Formula & Space group & Case & Method & Remark & Isotropic hyperfine interaction with the oxygen-17 nucleus [MHz] & Anisotropic part b of the ¹⁷O hyperfine interaction (A∥ = a$_{iso}$ + 2b) [MHz] & e²qQ/h for ¹⁷O [MHz] & η & Local spin population from Voronoi analysis [electrons] & s contribution to the site's PAW-sphere spin magnetisation [electrons] \\
\hline
monoclinic HfO2 & P21/c & Ti on Hf's site next to interstitial O, charge -1, spin 1/2, about C1 symmetry, nucleus: O with 3 Hf at 2.04 to 2.15 Å, 2.53 Å from the atom with the most spin & HSE & this charge is never the stable one & -7.64 & -5.72 & 1.03 & 0.82 & 0.031 & 0.001 \\